DFT-LDA gives FeCu3Se2S2 (space group P-42m) (2 + 2 superlattice) a net magnetization of 0.38 μB/atom.